| compound | system | method | average nearest-neighbor distance [Å] | vertical distance between the top and bottom atoms [Å] | shortest S–X distance (X in the first shell) [Å] | maximum first-shell bond length around sulfur [Å] |
|---|---|---|---|---|---|---|
| TiSn2S3Se3 | two-dimensional structure, uniaxial Δa/a0 = +1% at fixed transverse dimensions, with a the shortest lattice vector | r²SCAN | 2.533 | 2.933 | 2.396 | 2.642 |